First-principles data

Calculations on wurtzite aluminum antimonide (P63mc) (in the GaSb lattice) with MACE-MPA-0 (machine-learned potential) yield an elastic constant C44 of 22.52 GPa, a Poisson's ratio (Hill average) of 0.303, a longitudinal speed of sound in a polycrystal of 4.553 km/s, a transverse speed of sound in a polycrystal of 2.419 km/s and an elastic Debye temperature of 259.9 K. Measurements on unstrained AlSb (F-43m) find a Poisson's ratio of 0.26 (polycrystal, 298 K), a longitudinal speed of sound of 4.91 km/s, a transverse speed of sound of 2.84 km/s and a Debye temperature of 292 K.
With r2SCAN+rVV10, we obtain for InGaSb2 (P63mc) (at 2 GPa) a density of states within about 0.2 eV of the Fermi level of 0.432 states/eV per atom.
With DFT (PBE), we obtain for BiSi2NbO8 (I-4m2) (+1.5% axial strain in the [001] direction) a calculated smallest direct gap of 1.011 eV.
With r2SCAN meta-GGA, we obtain for W2ZrSi2 (I4/mmm) (remark: doubtful: it includes the strain energy of another functional's geometry) a formation energy of -0.25 eV/atom.
With DFT-LDA, we obtain for NiN6H12O4 (C2/m) (remark: doubtful: it includes the strain energy of another functional's geometry) a formation energy of -0.75 eV/atom.
Calculations on ferroelectric orthorhombic zirconia (-1% isotropic strain within the (001) plane) with r2SCAN meta-GGA yield a longest distance from O to its first shell of neighbours of 2.248 Å and a strain normal to the (001) plane of 0.664 %.
Calculations on wurtzite magnesium sulfide (P63mc) with DFT (PBE) yield an elastic constant C33 of 80.77 GPa, an elastic constant C44 of 18.79 GPa, a Poisson's ratio (Hill average) of 0.343, a longitudinal speed of sound in a polycrystal of 6.347 km/s, a transverse speed of sound in a polycrystal of 3.103 km/s and an elastic Debye temperature of 364.7 K.
Calculations on Au3Cd2 (C2/m) (ε = +1% along [010], all other strain components zero) with DFT (PBE) yield a density of states within about 0.2 eV of the Fermi level of 0.261 states/eV per atom.